Q: What does PBEsol give for InGaAl2As2Sb2 (space group P2)?
A: The transverse speed of sound in a polycrystal is 2.505 km/s and the elastic Debye temperature is 276.6 K.

Task: estimate the HSE06 result for the Ti-Rh-Pd-Ag compound TiRhPdAg (space group Pmmm).
Answer: transverse speed of sound in a polycrystal 2.939 km/s and elastic Debye temperature 396.8 K